Computed values

Formula & Space group & System & Method & Remark & Result \\
\hline
InHgF3 & Pm-3m & - & DFT-PBEsol & without LO-TO splitting & highest optical phonon frequency at Γ 395 cm-1 \\
La3In2 & Immm & -2.4% biaxial strain in the (010) plane & PET-OMAD-S (machine-learned potential) & - & volume 29 Å³/atom \\
Zn4SeTe3 & P3m1 & - & Stillinger-Weber (force field) & - & volume 27 Å³/atom \\
Hf2TaAl & P4/mmm & - & MACE-MPA-0 (machine-learned potential) & - & volume 19 Å³/atom \\
CuZnAlSe3 & Cm & - & PET-OMat-S+D3(BJ) (machine-learned potential) & - & volume 22 Å³/atom \\
Li4CdN2 & R-3m & - & PBEsol+U & - & volume 11 Å³/atom \\
SrMgAgSn2 & I-4m2 & under uniaxial strain of -3% in the [001] direction & DFT-PBEsol & - & volume 25 Å³/atom \\
Al6Si5 & R-3c & -1.6% (0001) biaxial strain & DD-RSH-CAM & - & computed minimum direct band gap 1.034 eV \\